When L12 PtNi₃ (in the unit cell of PtCu₃) is calculated with PBE, the average nearest-neighbor distance is 2.637 Å and the ⟨d_NN⟩ (Ni site, 12-fold coordination) is 2.637 Å.
We ran PBEsol on Si₂As₂O (space group Cmc2₁) (in the unit cell of Si₂P₂O) and found that its harmonic average of the effective mass of holes over crystal directions is 0.423 mₑ.